When tetragonal SbNiO₃ (P4mm, #99) is calculated with RPBE, the mean density of states in a window of roughly ±0.2 eV centred on EF is 0.394 states/eV per atom. We ran r2SCAN on rhombohedral Al₄C₂Sn (R3m, #160) and found that its mean density of states in a window of roughly ±0.2 eV centred on EF is 0.224 states/eV per atom.